{"compound": "W4CoAg", "space_group": "R-3m", "method": "EAM (force field)", "remark": "doubtful: it relaxed to a cell whose proportions differ from the given one's by over 8%", "lowest Γ-point phonon frequency excluding acoustic modes (imaginary reported as negative) [cm⁻¹]": -57.34}
{"compound": "MnHfO3", "space_group": "R-3", "method": "HSE06", "calculated energy band gap [eV]": 4.8}
{"compound": "BiBr3", "space_group": "P6322", "system": "-1.5% biaxial strain in the (0001) plane", "method": "r2SCAN+D3(BJ)", "calculated min. direct gap [eV]": 2.530}
{"compound": "HfPd2", "space_group": "I4/mmm", "system": "+2.4% biaxial strain in the (001) plane", "method": "PBE", "lattice strain perpendicular to the (001) planes [%]": -2.119}